Computed values

In experiments on MgSe (zinc blende, F-43m), the band gap is 4.05 eV (300 K). According to HSE06, rock-salt magnesium selenide (Fm$\bar{3}$m, #225) has a calculated bandgap energy of 2.7 eV.
At the HISS level, Cr$_{2}$Ta$_{2}$C$_{3}$ (chromium tantalum carbide) (C2/m, #12) (+3% (010) biaxial strain) shows a calculated bandgap energy of 0.0 eV.